Cs1 Cu1 O2 (space group Cmcm) by HSE06 → net magnetic moment 0.0 μB/atom
Hg1 Sn1 Sr2 (space group Fm-3m) by r2SCAN → net magnetic moment 0.0 μB/atom
Zr2TiAl3Si4 (space group Cmmm) by PBE → net magnetic moment 0.0 μB/atom
Cs2TaVBr6 (space group P-3m1) by r2SCAN+U → net magnetic moment 0.0 μB/atom
1T-TiTe2 (space group P-3m1) by r2SCAN → net magnetic moment 0.0 μB/atom
Al1 F7 Sc1 Tl1 (space group Pm) by r2SCAN+rVV10 → net magnetic moment 0.0 μB/atom
F12 Ni3 Zn2 (space group R-3) by r2SCAN+U (remark: the magnetic order is undecided) → net magnetic moment 0.2 μB/atom
Ga2 Na1 P1 Te2 (space group Amm2) by HSEsol → net magnetic moment 0.0 μB/atom